orthorhombic Zr2NbReS8 (space group Imm2, No. 44) was studied in rVV10, where its volume per atom equals 20.8 Å^3/atom.